## ZrO2 (#137), point defect Na_i
DD-RSH-CAM results
remark: a lower state may be missing; this method missed its lab check on levels
emission bandwidth at 300 K for hole capture by a center of charge 0: 0.64 eV

## non-crystalline In–Ga–Zn oxide with [In]:[Ga]:[Zn] = 3:2:1, In atom (bonded to 6 O; 3.80 Å from the defect) at an O vacancy holding one H (charge -1; as H on metal; the missing O was bonded to 3 In and 1 Ga; nearest metals Ga at 1.6 Å, In at 1.7 Å, In at 2.3 Å, In at 2.5 Å and Ga at 3.7 Å)
LAK on r2SCAN geometries results
remark: such values missed their lab check, which had only other elements; a learned potential made the glass; it may ionize in a larger cell; metals trap two of the electrons, and in HSE06 such forms are almost never as stable as charge +1
QCC C_Q for In-115: 123 MHz

## Pt in place of one Ir atom in the top plane of the stepped Ir(211) surface
RPBE on rescaled rev-vdW-DF2 geometries results
remark: the same calculation in rev-vdW-DF2 missed its lab check on pure metals
E_sub (Pt replacing Ir, solid Pt and Ir as references): -0.60 eV
segregation energy ΔE_seg referenced to a like site 4.6 Å beneath the surface (negative values favour this site): -0.87 eV

## RuAl (#221), isolated 0.75 nm thick (100) slab, 5 atomic layers, Al-terminated on both sides, ordered O adlayer of 5.6 atoms/nm² on the top surface
DFT-r2SCAN results
density of states at the Fermi energy per conductor atom: 0.395 states/(eV atom)